First-principles data

ZnCd3SSeTe2 [Pm] / HSE06 (remark: doubtful: it includes the strain energy of another functional's geometry) / energy of mixing from Cd4SSeTe2 and Zn4SSeTe2 in the Amm2 structure 11.30 meV/atom